Calculated properties

Calculations on F substituting for O in Y4O in Pm-3m (1 in 8) with PBEsol yield a density of states within about 0.4 eV of the Fermi energy of 1.110 states/eV per atom.